First-principles data

## KBiO3 (R-3)
HSE06 results
V/N: 17.1 Å3/atom

## Cd30SnSe24S8 (100) surface (P-43m)
r2SCAN+rVV10 results
E_surf: 0.70 J m-2

## TaNbSb (P4/nmm)
r2SCAN results
V/N: 21.3 Å3/atom

## Ba2BiAlSeS4 (011) surface (Pnma)
r2SCAN+rVV10 results
ionization energy: 5.04 eV

## SrAl4O7 (P63/m)
HSE06 results
theoretical direct band gap: 6.29 eV
measured: SrAl4O7 (C2/c): optical gap = 5.11 eV (powder, doped with 15% Dy3+, combustion synthesis, UV absorption)

## KC2HO2N10·H2O (P21/c)
r2SCAN results
shear modulus of elasticity: 8 GPa
elastic modulus: 21 GPa

## AgPdIn2Te4 (I-42m)
r2SCAN+rVV10 results
E_f: -0.27 eV atom⁻¹

## Sr3FeGaO6 (111) surface (Cmmm)
r2SCAN+U results
E_surf: 0.92 J m-2

## Ti6ON2 (2-1-12) surface (P-31m)
r2SCAN results
electron work function: 3.12 eV

## Ag4V2O7 (C2)
r2SCAN results
density ρ: 5.97 g/cm³
cohesive energy of the solid: 4.58 eV atom⁻¹

## TlHf2GeTe2 (P63/mmc)
r2SCAN+rVV10 results
bulk modulus B: 59 GPa

## As2O3 (P21)
r2SCAN+rVV10 results
density ρ: 4.12 g/cm³
formation energy with respect to competing phases: 11 meV/atom
cohesive energy of the solid: 4.22 eV atom⁻¹
measured: As2O3 (cubic, Fd-3m): density = 3.865 g/cm³; As2O3 (phase not stated): cohesive energy = 4.16 eV per atom (heats of formation)